crystal & system & theory & remark & result \\
\hline
SiH₂I₂(ads) → SiH₂I(ads) + I(ads) on NiSi₂(111) (Si termination, Cl precoverage 7.8 nm⁻²) & periodic surface cell of 1.15 square nanometres & r2SCAN+rVV10//rev-vdW-DF2 & not checked against measurements; the surface itself rearranges; the layer rearranges into a higher form than its reference, and a lower one may exist & energy of reaction with all species adsorbed separately 2.03 eV \\
SiO₂ (amorphous, low density) & reaction Si-O + H2 → Si-H + H-O of one molecule with one Si-O bond, breaking one 1.63 Å bond, chosen for its low saddle-point energy, between an attacked Si with 4 O ligands and a leaving O linking 2 Si at an angle of 125° & PBE0-D3(BJ) on r2SCAN+rVV10 geometries & the same calculation in r2SCAN+rVV10 missed its lab check on reaction energies; the glass is a bond-switching model & reaction energy relative to the gas-phase molecule and the pristine glass (negative = exothermic) 0.82 eV \\